Computed values

Task: estimate the hybrid DFT (HSE06) result for hydrogen at an interstitial site near the junction of orthorhombic-phase Hf0.5Zr0.5O2(100) and amorphous SiO2 (4.1 Å into the orthorhombic Hf0.5Zr0.5O2 from interface 2, bonded to 1 O at charge +1, bonded to 1 Hf + 2 Zr at charge -1) (remark: one site in one model; its depth differs with its charge; this method missed its lab check).
Answer: defect charge transition energy (+1/-1) above the valence band edge of orthorhombic Hf0.5Zr0.5O2 4.20 eV, transition level below conduction band of orthorhombic Hf0.5Zr0.5O2 (+1/-1) 1.37 eV, thermodynamic charge-state transition energy (+1/-1) measured from the valence band top of amorphous SiO2 4.59 eV and (+1/-1) charge transition level below the CBM of amorphous SiO2 2.88 eV